With GW (G0W0@r2SCAN), we obtain for cubic RbAu [Pm-3m] (start: r²SCAN) a theoretical VBM–CBM gap of 1.35 eV.

Calculations on ZnIBr [I212121] with DD-RSH-CAM with spin-orbit coupling yield a theoretical VBM–CBM gap of 5.23 eV.

Calculations on trigonal Li5P [P-3m1] with r2SCAN yield a theoretical VBM–CBM gap of 0.00 eV.

Calculations on Ag3TeI [Pc] with HSE06 yield a theoretical VBM–CBM gap of 1.50 eV.

With r2SCAN, we obtain for orthorhombic Cs3GeI3Br2 [Amm2] a theoretical VBM–CBM gap of 1.98 eV.

With G0W0 with spin-orbit coupling, we obtain for monoclinic RbBaInI4 [Cc] a theoretical VBM–CBM gap of 4.42 eV.

With HSE06, we obtain for tetragonal K2MgH4 [I4/mmm] a theoretical VBM–CBM gap of 4.56 eV.

With HSE06, we obtain for alpha-Ge3N4 a theoretical VBM–CBM gap of 3.80 eV.